First-principles data

According to HSE06, the Si–vacancy complex (Si(La)–V(O)) in hexagonal La₂O₃ (charge +2, spin 1/2, on the O site with 6 La at a mean 2.73 Å, about Cs symmetry, nucleus: La with 7 O at 2.38 to 2.75 Å, 6.13 Å from the atom with the most spin) (remark: the isotropic part lacks core polarization) has an isotropic ¹³⁹La hyperfine coupling a of 12.7 MHz and an axial ¹³⁹La hyperfine coupling b (A∥ = a + 2b) of 0.24 MHz.